compound & symmetry & system & theory & remark & result \\
\hline
Zr4N3 & R3m & - & MACE-MPA-0 (machine-learned potential) & - & G_VRH 70.80 GPa; Hill-averaged Young's modulus 188.0 GPa; C11 329.8 GPa; C12 106.6 GPa; C13 113.4 GPa; C33 309.1 GPa \\
Cd3Dy & Fm-3m & - & MACE-MPA-0 (machine-learned potential) & not the ground state & G_VRH 29.08 GPa; Hill-averaged Young's modulus 75.03 GPa; C11 84.15 GPa; C12 47.33 GPa; C44 39.51 GPa; Hill-averaged Poisson ratio 0.290 \\
distrontium iridium tetroxide (Sr2IrO4) & P4/mmm & - & SevenNet-0 (machine-learned potential) & - & G_VRH 23.87 GPa; Hill-averaged Young's modulus 62.79 GPa; maximum zone-centre vibrational frequency of the computational cell 677.8 cm-1; Hill-averaged Poisson ratio 0.315; longitudinal sound velocity vl (polycrystalline) 3.838 km/s; transverse elastic wave velocity in the polycrystal 1.993 km/s \\
InHF2 & P63/mmc & - & Hartree-Fock & - & G_VRH 3.12 GPa; Hill-averaged Young's modulus 8.71 GPa; C11 19.69 GPa; C12 11.77 GPa; C13 10.41 GPa \\
TiPt3S3Se5 & P3m1 & - & r2SCAN+D3(BJ) & - & G_VRH 28.88 GPa; Hill-averaged Young's modulus 71.03 GPa; C11 163.6 GPa; C12 48.00 GPa; C13 23.37 GPa; C33 27.31 GPa \\
P2Ir2O7 & Fd-3m & - & MACE-MPA-0 (machine-learned potential) & - & G_VRH 90.71 GPa; Hill-averaged Young's modulus 235.3 GPa; C11 360.9 GPa; C12 109.3 GPa; C44 72.71 GPa; Hill-averaged Poisson ratio 0.297 \\
Mg2CdZn2S5 & I-4m2 & - & SevenNet-0 (machine-learned potential) & - & G_VRH 22.84 GPa; Hill-averaged Young's modulus 60.75 GPa; C11 97.56 GPa; C12 31.15 GPa; C13 50.13 GPa; C33 78.12 GPa \\
YPtPdIn & P63mc & - & MACE-MPA-0 (machine-learned potential) & - & G_VRH 38.46 GPa; Hill-averaged Young's modulus 102.6 GPa; C11 160.2 GPa; C12 80.62 GPa; C13 73.23 GPa; C33 155.4 GPa \\
Ga2Al4P5As & Cm & - & PET-OMAD-S+D3(BJ) (machine-learned potential) & - & G_VRH 42.08 GPa; Hill-averaged Young's modulus 108.1 GPa; Hill-averaged Poisson ratio 0.285; empirically predicted hardness HV 6.353 GPa; longitudinal sound velocity vl (polycrystalline) 6.539 km/s; transverse elastic wave velocity in the polycrystal 3.587 km/s \\
Mg2Ti3O8 & C2/m & - & r2SCAN meta-GGA & - & G_VRH 45.95 GPa; Hill-averaged Young's modulus 125.6 GPa; Hill-averaged Poisson ratio 0.366; longitudinal sound velocity vl (polycrystalline) 7.600 km/s; transverse elastic wave velocity in the polycrystal 3.490 km/s \\
Zn2SnSiAs4 & I-42m & - & PET-MAD-S 1.6 (machine-learned potential) & - & G_VRH 37.61 GPa; Hill-averaged Young's modulus 93.96 GPa; C11 96.62 GPa; C12 45.49 GPa; C13 45.89 GPa; C33 94.45 GPa \\
In2GaAl2N5 & I-4m2 & - & PET-OMAD-S (machine-learned potential) & - & G_VRH 76.32 GPa; Hill-averaged Young's modulus 198.3 GPa; C11 294.8 GPa; C12 65.91 GPa; C13 134.9 GPa; C33 219.6 GPa \\
RuCrIr6 & P4/mmm & - & PET-OMat-S (machine-learned potential) & not the ground state & G_VRH 203.7 GPa; Hill-averaged Young's modulus 503.5 GPa; maximum zone-centre vibrational frequency of the computational cell 249.1 cm-1; Hill-averaged Poisson ratio 0.236; longitudinal sound velocity vl (polycrystalline) 5.541 km/s; transverse elastic wave velocity in the polycrystal 3.257 km/s \\
SrCaRu2O6 & C2/m & - & SevenNet-0 (machine-learned potential) & - & G_VRH 54.25 GPa; Hill-averaged Young's modulus 143.8 GPa; Hill-averaged Poisson ratio 0.325; longitudinal sound velocity vl (polycrystalline) 5.965 km/s; transverse elastic wave velocity in the polycrystal 3.035 km/s; Debye temperature ΘD from the average sound velocity 442.2 K \\
Mn5Ga2Al & I4/mmm & - & DFT (PBEsol) & not the ground state & G_VRH 73.55 GPa; Hill-averaged Young's modulus 192.9 GPa; C11 236.0 GPa; C12 122.4 GPa; C13 154.2 GPa; C33 198.6 GPa \\
TlRhS2 & R3m & - & DFT (PBEsol) & - & G_VRH 24.86 GPa; Hill-averaged Young's modulus 66.71 GPa; C11 125.3 GPa; C12 57.90 GPa; C13 49.00 GPa; C33 85.65 GPa \\
BaIrCu2 & R-3m & - & PET-OMat-S (machine-learned potential) & - & G_VRH 21.80 GPa; Hill-averaged Young's modulus 59.03 GPa; C11 158.4 GPa; C12 78.92 GPa; C13 18.07 GPa; C33 99.32 GPa \\
LaPdSi2 & Cmcm & - & PET-OMAD-S (machine-learned potential) & - & G_VRH 45.76 GPa; Hill-averaged Young's modulus 119.9 GPa; Hill-averaged Poisson ratio 0.310; longitudinal sound velocity vl (polycrystalline) 5.041 km/s; transverse elastic wave velocity in the polycrystal 2.645 km/s; Debye temperature ΘD from the average sound velocity 329.3 K \\
Al4P2AsSb & P3m1 & - & optPBE-vdW & - & G_VRH 38.28 GPa; Hill-averaged Young's modulus 96.32 GPa; C11 122.4 GPa; C12 42.60 GPa; C13 30.66 GPa \\
Mg2Ge2As3P & C2 & - & MACE-MPA-0 (machine-learned potential) & - & G_VRH 20.76 GPa; Hill-averaged Young's modulus 55.76 GPa; Hill-averaged Poisson ratio 0.343; longitudinal sound velocity vl (polycrystalline) 4.796 km/s; transverse elastic wave velocity in the polycrystal 2.344 km/s; Debye temperature ΘD from the average sound velocity 269.2 K \\
Mg3Al2S6 & R3 & same cell size and shape as Mg3Al2Se6 & PET-OMAD-S (machine-learned potential) & - & G_VRH 16.19 GPa; Hill-averaged Young's modulus 39.77 GPa; C11 50.87 GPa; C12 13.71 GPa; C13 8.41 GPa; C33 56.61 GPa \\
Ga4BSbAs4 & Imm2 & - & PET-OMAD-S (machine-learned potential) & - & G_VRH 40.98 GPa; Hill-averaged Young's modulus 102.8 GPa; Hill-averaged Poisson ratio 0.254; empirically predicted hardness HV 6.188 GPa; longitudinal sound velocity vl (polycrystalline) 4.779 km/s; transverse elastic wave velocity in the polycrystal 2.743 km/s \\
AcLaTl2Te3Se & C2/m & Cm ordered phase, 42% dissimilar pairs & PET-OMat-S (machine-learned potential) & - & G_VRH 14.58 GPa; Hill-averaged Young's modulus 36.67 GPa; maximum zone-centre vibrational frequency of the computational cell 131.6 cm-1; E − E(Pm ordering) -1.185 meV atom⁻¹; Hill-averaged Poisson ratio 0.258; longitudinal sound velocity vl (polycrystalline) 2.591 km/s \\
InAl4N2As3 & I-4m2 & - & PET-MAD-S 1.6 (machine-learned potential) & - & G_VRH 46.98 GPa; Hill-averaged Young's modulus 120.9 GPa; C11 158.8 GPa; C12 52.26 GPa; C13 74.32 GPa; C33 132.0 GPa \\
CoRh6Ag & P4/mmm & - & PET-OMat-S (machine-learned potential) & not the ground state & G_VRH 91.28 GPa; Hill-averaged Young's modulus 236.8 GPa; maximum zone-centre vibrational frequency of the computational cell 229.0 cm-1; Hill-averaged Poisson ratio 0.297; longitudinal sound velocity vl (polycrystalline) 5.247 km/s; transverse elastic wave velocity in the polycrystal 2.819 km/s \\
Hf2TiPd4Bi4 & Pm & - & PET-OMAD-S (machine-learned potential) & - & G_VRH 27.53 GPa; Hill-averaged Young's modulus 73.90 GPa; Hill-averaged Poisson ratio 0.342; longitudinal sound velocity vl (polycrystalline) 3.115 km/s; transverse elastic wave velocity in the polycrystal 1.527 km/s; Debye temperature ΘD from the average sound velocity 184.2 K \\
Ti4CoCu3 & I4mm & - & SevenNet-l3i5 (machine-learned potential) & - & G_VRH 42.12 GPa; Hill-averaged Young's modulus 115.2 GPa; C11 225.6 GPa; C12 83.70 GPa; C13 123.7 GPa; C33 196.7 GPa \\
Y3Rh2ZnIn3 & P-62m & - & PET-OMAD-S (machine-learned potential) & - & G_VRH 36.93 GPa; Hill-averaged Young's modulus 97.45 GPa; C11 137.1 GPa; C12 60.56 GPa; C13 77.56 GPa; C33 106.0 GPa \\
KCl2 & C2/m & - & vdW-DF-cx & - & G_VRH 5.66 GPa; Hill-averaged Young's modulus 14.80 GPa; Hill-averaged Poisson ratio 0.307; longitudinal sound velocity vl (polycrystalline) 3.261 km/s; transverse elastic wave velocity in the polycrystal 1.720 km/s \\
K3In2Br5 & I4/mmm & - & PET-OMat-S (machine-learned potential) & - & G_VRH 7.00 GPa; Hill-averaged Young's modulus 18.17 GPa; C11 23.92 GPa; C12 15.05 GPa; C13 6.02 GPa; C33 33.31 GPa \\
In2BiP & P-4m2 & - & r2SCAN meta-GGA & - & G_VRH 21.68 GPa; Hill-averaged Young's modulus 56.59 GPa; C11 82.89 GPa; C12 24.46 GPa; C13 37.53 GPa; C33 71.02 GPa \\
Mg2RuPdZn & Imm2 & - & MACE-MPA-0 (machine-learned potential) & doubtful: it relaxed to a cell whose proportions differ from the given one's by over 8% & G_VRH 25.45 GPa; Hill-averaged Young's modulus 68.77 GPa; Hill-averaged Poisson ratio 0.351; longitudinal sound velocity vl (polycrystalline) 4.266 km/s; transverse elastic wave velocity in the polycrystal 2.043 km/s; Debye temperature ΘD from the average sound velocity 263.4 K \\